{"formula": "BaSr7Nb8O24", "sg": "Pm-3m", "xc": "DFT-r2SCAN", "ħω_p [eV]": 4.74, "r.m.s. Fermi speed [×10⁵ m/s]": 6.88, "ρλ [×10⁻¹⁶ Ω m²]": 15.1}
{"formula": "cobalt zinc germanide Co4ZnGe2", "sg": "R-3m", "xc": "DFT-r2SCAN", "ħω_p [eV]": 4.08, "r.m.s. Fermi speed [×10⁵ m/s]": 4.28, "ρλ [×10⁻¹⁶ Ω m²]": 13.2, "minimum plasma energy ħω_p [eV]": 3.94, "maximum plasma energy ħω_p [eV]": 4.15, "resistivity × MFP along the best axis [×10⁻¹⁶ Ω m²]": 12.8}
{"formula": "intermetallic NbCoIrZn", "sg": "F-43m", "xc": "DFT-r2SCAN", "ħω_p [eV]": 2.69, "r.m.s. Fermi speed [×10⁵ m/s]": 3.50, "ρλ [×10⁻¹⁶ Ω m²]": 25.0}
{"formula": "YPd2P2", "sg": "P4/nmm", "xc": "DFT-r2SCAN", "ħω_p [eV]": 4.15, "r.m.s. Fermi speed [×10⁵ m/s]": 6.54, "ρλ [×10⁻¹⁶ Ω m²]": 19.2, "minimum plasma energy ħω_p [eV]": 2.70, "maximum plasma energy ħω_p [eV]": 4.71, "resistivity × MFP along the best axis [×10⁻¹⁶ Ω m²]": 14.8}
{"formula": "Sr2NiGa2", "sg": "C2/m", "xc": "DFT-r2SCAN", "ħω_p [eV]": 3.01, "r.m.s. Fermi speed [×10⁵ m/s]": 3.60, "ρλ [×10⁻¹⁶ Ω m²]": 21.2, "minimum plasma energy ħω_p [eV]": 1.84, "maximum plasma energy ħω_p [eV]": 4.36, "resistivity × MFP along the best axis [×10⁻¹⁶ Ω m²]": 10.6}
{"formula": "Bi4La8SbTe3", "sg": "R-3m", "xc": "r²SCAN+rVV10", "ħω_p [eV]": 3.49, "r.m.s. Fermi speed [×10⁵ m/s]": 6.53, "ρλ [×10⁻¹⁶ Ω m²]": 26.8, "minimum plasma energy ħω_p [eV]": 3.47, "maximum plasma energy ħω_p [eV]": 3.53, "resistivity × MFP along the best axis [×10⁻¹⁶ Ω m²]": 26.6}
{"formula": "intermetallic VCr2Mn", "sg": "I4/mmm", "xc": "DFT-r2SCAN", "ħω_p [eV]": 3.38, "r.m.s. Fermi speed [×10⁵ m/s]": 5.36, "ρλ [×10⁻¹⁶ Ω m²]": 24.2, "minimum plasma energy ħω_p [eV]": 2.89, "maximum plasma energy ħω_p [eV]": 3.60, "resistivity × MFP along the best axis [×10⁻¹⁶ Ω m²]": 21.5}
{"formula": "TiMn7Ca7SrO22", "sg": "Cm", "xc": "r²SCAN+U", "ħω_p [eV]": 1.55, "r.m.s. Fermi speed [×10⁵ m/s]": 4.33, "ρλ [×10⁻¹⁶ Ω m²]": 93.3, "minimum plasma energy ħω_p [eV]": 0.78, "maximum plasma energy ħω_p [eV]": 2.43, "resistivity × MFP along the best axis [×10⁻¹⁶ Ω m²]": 41.1}
{"formula": "intermetallic TaW", "sg": "P4/nmm", "xc": "DFT-r2SCAN", "ħω_p [eV]": 7.43, "r.m.s. Fermi speed [×10⁵ m/s]": 7.81, "ρλ [×10⁻¹⁶ Ω m²]": 7.30, "minimum plasma energy ħω_p [eV]": 7.17, "maximum plasma energy ħω_p [eV]": 7.56, "resistivity × MFP along the best axis [×10⁻¹⁶ Ω m²]": 7.03}
{"formula": "intermetallic Mg5Rh4Au", "sg": "P4/mmm", "xc": "DFT-r2SCAN", "ħω_p [eV]": 5.58, "r.m.s. Fermi speed [×10⁵ m/s]": 6.90, "ρλ [×10⁻¹⁶ Ω m²]": 11.3, "minimum plasma energy ħω_p [eV]": 5.31, "maximum plasma energy ħω_p [eV]": 5.70, "resistivity × MFP along the best axis [×10⁻¹⁶ Ω m²]": 10.3}
{"formula": "intermetallic NbCoRhIr", "sg": "Pmmm", "xc": "DFT-r2SCAN", "ħω_p [eV]": 4.17, "r.m.s. Fermi speed [×10⁵ m/s]": 4.12, "ρλ [×10⁻¹⁶ Ω m²]": 13.0, "minimum plasma energy ħω_p [eV]": 3.51, "maximum plasma energy ħω_p [eV]": 4.76, "resistivity × MFP along the best axis [×10⁻¹⁶ Ω m²]": 9.66}
{"formula": "intermetallic Ta2V3Co", "sg": "R-3m", "xc": "DFT-r2SCAN", "ħω_p [eV]": 3.51, "r.m.s. Fermi speed [×10⁵ m/s]": 2.98, "ρλ [×10⁻¹⁶ Ω m²]": 12.8, "minimum plasma energy ħω_p [eV]": 3.43, "maximum plasma energy ħω_p [eV]": 3.66, "resistivity × MFP along the best axis [×10⁻¹⁶ Ω m²]": 11.8}
{"formula": "intermetallic Hf3Co2Rh", "sg": "P4/mmm", "xc": "DFT-r2SCAN", "ħω_p [eV]": 4.36, "r.m.s. Fermi speed [×10⁵ m/s]": 4.82, "ρλ [×10⁻¹⁶ Ω m²]": 13.0, "minimum plasma energy ħω_p [eV]": 2.97, "maximum plasma energy ħω_p [eV]": 4.90, "resistivity × MFP along the best axis [×10⁻¹⁶ Ω m²]": 10.4}
{"formula": "lanthanum rhodium gallium silicide La2Rh4GaSi3", "sg": "P-4m2", "xc": "DFT-r2SCAN", "ħω_p [eV]": 3.76, "r.m.s. Fermi speed [×10⁵ m/s]": 4.04, "ρλ [×10⁻¹⁶ Ω m²]": 15.2, "minimum plasma energy ħω_p [eV]": 1.99, "maximum plasma energy ħω_p [eV]": 4.39, "resistivity × MFP along the best axis [×10⁻¹⁶ Ω m²]": 11.3}
{"formula": "ScCu5Al7", "sg": "Imm2", "xc": "DFT-r2SCAN", "ħω_p [eV]": 4.38, "r.m.s. Fermi speed [×10⁵ m/s]": 6.68, "ρλ [×10⁻¹⁶ Ω m²]": 18.3, "minimum plasma energy ħω_p [eV]": 3.85, "maximum plasma energy ħω_p [eV]": 5.12, "resistivity × MFP along the best axis [×10⁻¹⁶ Ω m²]": 13.8}
{"formula": "intermetallic ScTi3", "sg": "Pmmn", "xc": "DFT-r2SCAN", "ħω_p [eV]": 2.61, "r.m.s. Fermi speed [×10⁵ m/s]": 2.38, "ρλ [×10⁻¹⁶ Ω m²]": 18.4, "minimum plasma energy ħω_p [eV]": 2.38, "maximum plasma energy ħω_p [eV]": 2.76, "resistivity × MFP along the best axis [×10⁻¹⁶ Ω m²]": 17.7}
{"formula": "ZnCr4Se8", "sg": "F-43m", "xc": "DFT-r2SCAN", "ħω_p [eV]": 0.73, "r.m.s. Fermi speed [×10⁵ m/s]": 1.88, "ρλ [×10⁻¹⁶ Ω m²]": 238, "spin polarisation of the current [%]": 71}
{"formula": "Ag2SbSe3", "sg": "Cmc21", "xc": "r²SCAN+rVV10", "ħω_p [eV]": 1.82, "r.m.s. Fermi speed [×10⁵ m/s]": 2.36, "ρλ [×10⁻¹⁶ Ω m²]": 37.2, "minimum plasma energy ħω_p [eV]": 1.39, "maximum plasma energy ħω_p [eV]": 2.41, "resistivity × MFP along the best axis [×10⁻¹⁶ Ω m²]": 21.5}
{"formula": "intermetallic Ba3Ag2Bi4", "sg": "C2/m", "xc": "r²SCAN+rVV10", "ħω_p [eV]": 1.01, "r.m.s. Fermi speed [×10⁵ m/s]": 4.02, "ρλ [×10⁻¹⁶ Ω m²]": 210, "minimum plasma energy ħω_p [eV]": 0.47, "maximum plasma energy ħω_p [eV]": 1.22, "resistivity × MFP along the best axis [×10⁻¹⁶ Ω m²]": 155}
{"formula": "intermetallic CaZnAl", "sg": "Imm2", "xc": "DFT-r2SCAN", "ħω_p [eV]": 4.02, "r.m.s. Fermi speed [×10⁵ m/s]": 6.10, "ρλ [×10⁻¹⁶ Ω m²]": 19.9, "minimum plasma energy ħω_p [eV]": 3.71, "maximum plasma energy ħω_p [eV]": 4.44, "resistivity × MFP along the best axis [×10⁻¹⁶ Ω m²]": 17.5}
{"formula": "intermetallic Y2Pd5Ga4", "sg": "Fmmm", "xc": "DFT-r2SCAN", "ħω_p [eV]": 3.70, "r.m.s. Fermi speed [×10⁵ m/s]": 4.22, "ρλ [×10⁻¹⁶ Ω m²]": 16.5, "minimum plasma energy ħω_p [eV]": 2.92, "maximum plasma energy ħω_p [eV]": 4.81, "resistivity × MFP along the best axis [×10⁻¹⁶ Ω m²]": 11.2}
{"formula": "barium platinum silicide BaPt5Si12", "sg": "C2/m", "xc": "DFT-r2SCAN", "ħω_p [eV]": 2.22, "r.m.s. Fermi speed [×10⁵ m/s]": 4.13, "ρλ [×10⁻¹⁶ Ω m²]": 47.4, "minimum plasma energy ħω_p [eV]": 0.89, "maximum plasma energy ħω_p [eV]": 2.83, "resistivity × MFP along the best axis [×10⁻¹⁶ Ω m²]": 31.2}
{"formula": "Ta3Ge", "sg": "I-4", "xc": "DFT-r2SCAN", "ħω_p [eV]": 1.65, "r.m.s. Fermi speed [×10⁵ m/s]": 1.76, "ρλ [×10⁻¹⁶ Ω m²]": 34.4, "minimum plasma energy ħω_p [eV]": 1.41, "maximum plasma energy ħω_p [eV]": 1.76, "resistivity × MFP along the best axis [×10⁻¹⁶ Ω m²]": 31.5}
{"formula": "intermetallic ZrTi2V", "sg": "P4/mmm", "xc": "DFT-r2SCAN", "ħω_p [eV]": 3.78, "r.m.s. Fermi speed [×10⁵ m/s]": 3.11, "ρλ [×10⁻¹⁶ Ω m²]": 11.4, "minimum plasma energy ħω_p [eV]": 3.35, "maximum plasma energy ħω_p [eV]": 3.98, "resistivity × MFP along the best axis [×10⁻¹⁶ Ω m²]": 10.1}